First-principles data

crystal, space group, functional, birefringence Δn, index of refraction
Cs2ZrSnTe4, C2/c, "r²SCAN, of the electrons alone, at long wavelengths", 0.735, 2.601
BeBrCl, Cmmm, "r²SCAN, of the electrons alone, at long wavelengths", 0.067, 1.703